Simulation summary

According to DD-r2SCAN, selenium substituting for oxygen (SeO) in alpha-Al2O3 [R-3c] (net spin 1 μB at charge +3 and 0 μB at charge +2, in a metastable form at charge +3) (remark: one charge is never the lowest (negative U)) has a (3+/2+) level relative to the valence band maximum of 2.13 eV and a (3+/2+) level's depth below the conduction band minimum of 8.02 eV. At the dielectric-dependent range-separated hybrid r2SCAN level, an adsorbed Se adatom on a free-standing single puckered layer of GeSe (remark: depends on the cell's size; a charge is only barely stable; such values missed their lab check) shows a (+/0) level relative to the valence band maximum of 0.07 eV, a donor ionization energy (+/0) of 2.59 eV and a defect level ε(+1/0) with respect to the vacuum level of -5.45 eV. At the DD-PBE0 on r2SCAN geometries level, an extra Cu atom in porous organosilicate glass (SiCOH) with two methyl groups to three Si (mean over cells' lowest sites) (remark: not checked against measurements; the glass is a bond-switching model) shows a (2+/+) level relative to the valence band maximum of 2.90 eV, a (+/0) level relative to the valence band maximum of 7.22 eV and an acceptor ionization energy (0/-) of 7.26 eV. According to HISS, magnesium substituting for gallium (MgGa) in monoclinic Ga2O3 (on the Ga site with 6 O neighbours at a mean 2.00 Å, net spin 2 μB at charge +1 and 1 μB at charge 0, in a metastable form at charge 0) (remark: this method missed its lab check) has a (+/0) level relative to the valence band maximum of 1.04 eV and a donor ionization energy (+/0) of 4.35 eV.